First-principles data

Crystal, Space group, System, Theory, Remark, Result
monoclinic CuC4N2H4Cl2, "C2/m, no. 12", "2D form, 2-layer-thick film", r²SCAN+D3(BJ), -, VBM depth below vacuum 5.88 eV
rhombohedral ordered Ta0.25Nb1.75O3, "R3, no. 146", -, SevenNet-l3i5+D3(BJ) (machine-learned potential), -, cell volume per atom 13.8 Å³ per atom
tetragonal Ra2TeF2, "I4/mmm, no. 139", "(101) surface, 8.5 Å thick film", LAK, doubtful: it includes the strain energy of another functional's geometry, γ_surf 0.54 J m-2
orthorhombic WSSe, "Pnma, no. 62", "neutral W-site vacancy (V_W), 24-atom supercell, referenced to the pure elements", HSE06+D3(BJ), doubtful: it includes the strain energy of another functional's geometry, defect formation enthalpy ΔH_f 6.10 eV
MoNi2Zn, -, "(110)-oriented film, t ≈ 7 Å, outermost Mo atoms replaced with Cr", LDA, -, mean density of states in a window of roughly ±0.2 eV centred on E_F 0.807 states/eV per atom; spin polarization near the Fermi level 16.42 %; largest atomic spin magnetic moment 2.655 Bohr magnetons
orthorhombic ordered Sr2Al1.5Ga1.5, "Amm2, no. 38", -, r²SCAN, -, bulk elastic modulus 38 GPa
tetragonal ordered Hf0.8Zr0.2Co, "P4/mmm, no. 123", "(110) surface, 8.8 Å thick film", GGA-PBEsol, -, γ_surf 1.81 J m-2
Ta8Pd, -, "(100)-oriented film, t ≈ 10 Å, outermost Ta atoms replaced with Nb", HSE, -, WF 3.53 eV
rhombohedral Pt3TeS4Se, "R3, no. 146", "2D form, 1L", HSE06+D3, doubtful, EA 3.74 eV
rhombohedral SrPtAl2, "R-3m, no. 166", "(11-20) surface, 6.5 Å thick film", GGA-PBEsol, -, γ_surf 1.24 J m-2
orthorhombic V15W, "Cmmm, no. 65", "neutral vanadium-site vacancy (v_V) (site 1 of 7), 32 atoms per supercell", GGA-PBEsol, -, mean density of states in a window of roughly ±0.4 eV centred on E_F 1.524 states/eV per atom
CoNi2, -, "(0001)-oriented film, parent-cubic {111} orientation, thickness of about 12 Å, with replacement of the outermost nickel by iron", MVS, -, mean density of states in a window of roughly ±0.2 eV centred on E_F 1.212 states/eV per atom; spin polarization near the Fermi level -78.12 %; largest atomic spin magnetic moment 2.838 Bohr magnetons
IrF4, Fdd2, "(100) surface, 9.4 Å film", r²SCAN, -, largest atomic spin magnetic moment 1.421 Bohr magnetons
orthorhombic Zn2HfO4, "Pbam, no. 55", "(010) surface, 4.8 Å thick film", GGA-PBEsol, -, EA 3.10 eV
orthorhombic VGaO3, "Cmcm, no. 63", "(110) surface, 9.0 Å thick film", GGA-PBEsol, not the ground state, γ_surf 1.03 J m-2
tetragonal HfPd5Zn, "P4/mmm, no. 123", "neutral Zn antisite on the Hf site (Zn_Hf), 28 atoms per supercell", GGA-PBEsol, -, mean density of states in a window of roughly ±0.4 eV centred on E_F 0.664 states/eV per atom
Ba2Bi2O2Te3, C2/m, "(010) surface, 8.7 Å film", LDA, -, EA 3.40 eV
tetragonal IrCu3, "P4/nmm, no. 129", "(100) surface, 6.7 Å thick film", PET-OMat-S (machine-learned potential), -, γ_surf 1.98 J m-2
monoclinic CuIn2Sn2, "C2/c, no. 15", "neutral Sn self-interstitial (Sn_i), 30-atom supercell, referenced to the pure elements", HSE, doubtful: it includes the strain energy of another functional's geometry, defect formation enthalpy ΔH_f 1.42 eV
Cs2PdAuO4, Amm2, "(010) surface, 5.2 Å film", HSE, -, WF 3.53 eV
La3Fe2Sn7, P2/m, "Y substituting for La (next to 4 Fe and 10 Sn), 1 in 6", GGA-PBEsol, -, a 4.602 angstrom; unit-cell parameter b 4.592 angstrom; lattice parameter c 13.78 angstrom; ⟨d⟩ from the doped site to its 14 NNs 3.467 angstrom; change in cell volume per atom -1.129 %
K2CaBr4, -, "(100)-oriented film, around 12 Å in thickness, indices relative to the ordered structure's axes, outermost Br exchanged for I", HISS+SOC, -, calculated energy band gap 5.15 eV
rocksalt PuSb, -, "(001) surface, 15.3 Å thick film", optB86b-vdW, -, net magnetic moment μ 2.51 μB/atom
hexagonal Ru5Rh, "P-6m2, no. 187", -, HSE, -, calculated energy band gap 0.00 eV